First-principles data

With r²SCAN+rVV10 with HSE06 band edges, we obtain for R-3m CdCl2(0001) on P63/mmc YSF(0001) a band offset VBM(film) − VBM(substrate) of -1.38 eV and a band offset CBM(film) − CBM(substrate) of -0.0513 eV.